First-principles data

Formula, Space group, measured, Functional, Result
Ti4Fe5Sb4 (titanium iron antimonide), "P-43m, cubic", -, r2SCAN meta-GGA, mass density 7.37 g cm⁻³; energy above the convex hull of competing phases 69 meV/atom; cohesive energy of the solid 4.30 eV per atom; electronic DOS g(EF) 0.48 per eV per atom
Cs4BiSb3 (cesium bismuth antimonide), "P21, monoclinic", -, r2SCAN meta-GGA, mass density 4.66 g cm⁻³
Nb2VC2 (niobium vanadium carbide), "C2/m, monoclinic", -, r2SCAN meta-GGA, mass density 7.09 g cm⁻³; energy above the convex hull of competing phases 39 meV/atom; cohesive energy of the solid 7.16 eV per atom; electronic DOS g(EF) 0.41 per eV per atom
Cs2Au5In8, R-3m, -, r2SCAN meta-GGA, mass density 8.05 g cm⁻³; energy above the convex hull of competing phases 40 meV/atom; cohesive energy of the solid 2.81 eV per atom; electronic DOS g(EF) 0.31 per eV per atom
NiGaGe (nickel gallium germanide), "F-43m, cubic", -, r2SCAN meta-GGA, mass density 7.51 g cm⁻³; energy above the convex hull of competing phases 30 meV/atom; cohesive energy of the solid 4.06 eV per atom; electronic DOS g(EF) 0.33 per eV per atom
(NH4)2Pb2BiTe3F3, R3m, -, optB86b-vdW, mass density 5.45 g cm⁻³; energy above the convex hull of competing phases 39 meV/atom
Sm2Hg2W3O12(SO4), "P1, triclinic", -, r²SCAN+rVV10, mass density 6.91 g cm⁻³
Mn-Ir-Al compound MnIrAl4, "Pmmm, orthorhombic", -, r2SCAN meta-GGA, mass density 7.06 g cm⁻³; energy above the convex hull of competing phases 76 meV/atom; cohesive energy of the solid 4.65 eV per atom; electronic DOS g(EF) 0.32 per eV per atom
Ag2InGaO4, P-3m1, -, r2SCAN meta-GGA, mass density 7.23 g cm⁻³; energy above the convex hull of competing phases 49 meV/atom; cohesive energy of the solid 4.08 eV per atom
TiAlB4 (titanium aluminum boride), "P6/mmm, hexagonal", -, r2SCAN meta-GGA, mass density 3.86 g cm⁻³; energy above the convex hull of competing phases 38 meV/atom; cohesive energy of the solid 6.04 eV per atom; electronic DOS g(EF) 0.18 per eV per atom
VO (vanadium oxide), "Pmmn, orthorhombic", "VO (cubic, Fm-3m): cohesive energy 6.1555 eV per atom (0 K); VO (rock-salt, Fm-3m): density 5.758 g/cm³ (287 K)", r2SCAN meta-GGA, mass density 5.72 g cm⁻³; energy above the convex hull of competing phases 35 meV/atom; cohesive energy of the solid 5.98 eV per atom
ZrCl2, P63/mmc, -, optB86b-vdW, mass density 4.21 g cm⁻³; energy above the convex hull of competing phases -115 meV/atom
GaSnBi, R3m, -, r²SCAN+rVV10, mass density 8.47 g cm⁻³; energy above the convex hull of competing phases 125 meV/atom; cohesive energy of the solid 2.89 eV per atom; electronic DOS g(EF) 0.44 per eV per atom
MgSnN2 (magnesium tin nitride), "P-4m2, tetragonal", -, r²SCAN+rVV10, mass density 5.15 g cm⁻³; energy above the convex hull of competing phases 29 meV/atom; cohesive energy of the solid 4.24 eV per atom
AgHg2GaS4, I-42m, -, r2SCAN meta-GGA, mass density 6.19 g cm⁻³; energy above the convex hull of competing phases 18 meV/atom; cohesive energy of the solid 2.73 eV per atom
TlSbS4, "Pcca, orthorhombic", -, r²SCAN+rVV10, mass density 5.11 g cm⁻³; energy above the convex hull of competing phases 55 meV/atom; cohesive energy of the solid 3.11 eV per atom